First-principles data

When Ti2RhZn [Fm-3m] is calculated with r2SCAN meta-GGA, the cell volume per atom is 15.1 Å^3/atom.

We ran r2SCAN meta-GGA on Cd4HgS5 [R3m] and found that its cell volume per atom is 25.5 Å^3/atom.

We ran DFT (PBEsol) on CdIr3 [Imm2] and found that its cell volume per atom is 15.0 Å^3/atom.

We ran r2SCAN meta-GGA on BeCd3Se2Te2 [Cmm2] and found that its cell volume per atom is 28.5 Å^3/atom.

When Ba2OsBiO6 [R-3] (at 6 GPa) is calculated with r2SCAN+rVV10 (remark: not the ground state), the cell volume per atom is 14.7 Å^3/atom.

When Li2Ba2ZrS5 [C2/m] is calculated with BEEF-vdW, the cell volume per atom is 23.7 Å^3/atom.

We ran r2SCAN meta-GGA on HfAgCuIn [F-43m] and found that its cell volume per atom is 17.6 Å^3/atom.

We ran HSE06 hybrid DFT on K2MgGeTe4 [I-42m] and found that its cell volume per atom is 33.8 Å^3/atom.